DFT results

- chlorine at the [1-10] tilt Σ11 (113) symmetric coincidence-site-lattice grain boundary in FCC Ag, substitutional at the most compressed Ag site, one solute per 0.70 nm²: r²SCAN (remark: this method missed its lab check) segregation energy from a substitutional site in bulk Ag (negative if bound) 0.06 eV